Calculated properties

We ran DFT-r2SCAN on Na₄Ce₃HoS₈ [#166] and found that its Ce local moment (Ho 4f moments not included) is 0.99 Bohr magnetons.